With r2SCAN with semicore states, we obtain for an O atom (bonded to 2 In and 2 Ga at 1.93 to 2.25 Å) in amorphous indium-gallium oxide (1:2 In:Ga) (defect-free, melt-quenched sample 6) (remark: such values missed their lab check; a learned potential made the glass) a ¹⁷O NMR quadrupolar coupling parameter C_Q of 3.07 MHz.